Computed values

Within HSE06-D3(BJ)//r2SCAN+rVV10, the reaction Sn(dmae)2* + F* + Hdmae(g) → Sn(dmae)3* + HF(g) (dmae = 2-dimethylaminoethoxide) at a top Sn atom (originally bonded to 6 F) on SnF4(001) (1.65 nm² cell) (remark: not checked against measurements; a state may be metastable; crowded by its periodic images) is found to have a ΔE of ligand uptake of -0.14 eV. Within r2SCAN+rVV10, the reaction Hf(CH3COO)2* + F* + CH3COOH(g) → Hf(CH3COO)3* + HF(g) at a top Hf atom (originally bonded to 6 F; already out on the surface, 6.3 Å from its lattice site) on fluorinated monoclinic HfO2(-111), with 18.3 F per nm² (in a rebuilt form of the surface, 1.31 nm² cell) (remark: not checked against measurements; includes a rearrangement of the surface; the last uptake includes an O atom's return to its site; the surface has many rebuilt forms, and lower ones may exist; the surface is metastable, as it has a lower form) is found to have a ΔE of ligand uptake of -0.26 eV.